1. Cu3Ni3Sn2 (Fmmm): vdW-DF-cx (remark: doubtful: it includes the strain energy of another functional's geometry) ΔE_mix vs. Pm-3m Ni3Sn and Pm-3m Cu3Sn -1.308 meV per atom
2. Cu5NiSn2 (I4/mmm): vdW-DF-cx (remark: doubtful: it includes the strain energy of another functional's geometry) ΔE_mix vs. Pm-3m Ni3Sn and Pm-3m Cu3Sn -0.391 meV per atom